First-principles data

Crystal  Space group  System  Functional  Remark  Result
indium zinc oxide (amorphous, 5 In per 1 Zn)  -  In atom (neighbours O at 2.07, 2.11, 2.11, 2.21 and 2.47 Å; nearest metal In at 3.05 Å; 2.14 Å from the defect) at an O vacancy (charge +2; the missing O was bonded to 3 In; nearest metals In at 2.1 Å, In at 2.1 Å, In at 2.7 Å, Zn at 3.0 Å and In at 3.8 Å)  LAK ΔSCF on r²SCAN geometries  not checked against measurements; a learned potential made the glass; without the cell's charged background, about 0.2 eV higher per unit of positive charge  core-electron binding energy shift ΔCEBE of In 3d from the In mean in the defect-free film 0.57 eV
BN  F-43m  germanium hopping between interstitial positions, path: the lowest for long-range travel, charge +2  r2SCAN  a rival form or path lies close; not checked against measurements  activation volume for migration (positive when the barrier increases with pressure) 0.2 Å3; minimum ∂Em/∂ε_biax over orientations, (001) plane, tensile strain positive -77 meV/%; highest slope of migration energy vs. tensile biaxial strain in the (001) plane among hop orientations 38 meV/%; (∂Em/∂ε)_min over orientations, uniaxial stress along [110], tension positive -367 meV/%; upper limit over orientations of the slope of hopping barrier versus tensile strain, uniaxial loading along [110] 290 meV/%
indium gallium oxide (amorphous, 1 In per 1 Ga)  -  Ga atom (neighbours O at 1.83, 1.85 and 1.89 Å; H at 1.65 Å; nearest metal Ga at 3.19 Å; 1.64 Å from the defect) at an O vacancy holding one H (charge +1; as H on metal; the missing O was bonded to 1 In and 2 Ga; nearest metals Ga at 1.6 Å, In at 2.2 Å, Ga at 2.8 Å, In at 3.4 Å and Ga at 3.6 Å)  r2SCAN  not checked against measurements; a learned potential made the glass; includes a lasting rearrangement of the glass; without the cell's charged background, about 0.2 eV higher per unit of positive charge; with the core hole its sign may differ  initial-state ΔBE(Ga 1s) vs. the Ga mean in the defect-free film 0.71 eV; initial-state Ga 1s core-level binding energy shift relative to the same atom in the defect-free structure 0.77 eV
Al3Hf  I4/mmm  free-standing wire, 0.47 nm across and running along [100],, D0_22 lattice, repeat unit Al3Hf of 4 atoms, in a rival spin state (site moments ≤ 0.26 μB, total 0.42 μB)  r2SCAN  not checked against measurements; magnetic here, unlike the bulk, perhaps spuriously; functionals differ widely on its moments; another spin state competes  G_ball/A (300 K, transport along the wire) 0.454 ×10¹⁵ S/m²
reaction Cu(P(CH3)3)Cp(g) + 23/2 O3(g) → Cu(s) + P(CH3)3(g) + 4 CO2(g) + CO(g) + 23/2 O2(g) + 5/2 H2O(g)  -  -  rev-vdW-DF2  this method missed its lab check, putting depositions too far uphill  electronic energy change of the reaction, ΔE -38.66 eV; free energy change of the reaction at 200 °C, 1 bar of each gas -43.65 eV; free energy change of the reaction at 300 °C, 1 bar of each gas -44.72 eV; free energy change of the reaction at 400 °C, 1 bar of each gas -45.77 eV
rutile SnO2  -  palladium at the tin position, spin-polarized, total moment 0 μB at charge state 0 and 1 μB at charge state -1  DD-r²SCAN  the carrier changes its orbital on the way; from an extrapolated curve; such barriers missed their lab check, and real ones can be far lower  ΔEb for electron capture, q = 0 (classical, from potential energy curves along the configuration coordinate) 0.02 eV
SiH2Br2(ads) → SiHBr2(ads) + H(ads) on hexagonal MoSi2(10-11) (Si termination)  -  -  r²SCAN+rVV10//rev-vdW-DF2  not checked against measurements; the surface itself rearranges; a bond is so stretched that an adsorbate may be little more than its pieces  reaction energy with each species adsorbed separately -1.30 eV
Ta-site Be in amorphous TaB2  -  site-averaged  RPBE on r²SCAN geometries  not checked against measurements; a learned potential made the glass; some hops end in hardly any well; some hops differ from the host atom's; only 2 sites gave a value; sites were chosen for an easy hop of the host's atom  vacancy-assisted diffusion activation energy measured from the Ta self-diffusion value (difference of migration barriers, less the binding to the vacancy) -0.82 eV